DFT results

TaWTi2C4 (space group R3m, #160) / HSE03 / calculated band gap 0.00 eV
Cd4TeSe3 (space group Pm-3m, #221) / hybrid DFT (HSE06) / calculated band gap 0.00 eV
Hf2TiN2 (space group R-3m, #166), using the Hf2ZrN2 cell parameters / DFT (r2SCAN) / calculated band gap 0.00 eV
zinc hexafluorotitanate (ZnTiF6) (space group Fm-3m, #225), biaxial ε∥ = -3%, (001) plane / DFT-LDA / calculated band gap 3.97 eV
MgCd2ZnS4 (space group R3m) / hybrid DFT (HSE06) / calculated band gap 2.56 eV
BAl3P3As (space group P3m1) / hybrid DFT (HSE06) / calculated band gap 1.29 eV
Ta4CN3 (space group Pm, #6) / rVV10 / calculated band gap 0.00 eV
Na2ZnSiSe4 (space group I-42m, #121) / DFT (r2SCAN) / calculated band gap 2.51 eV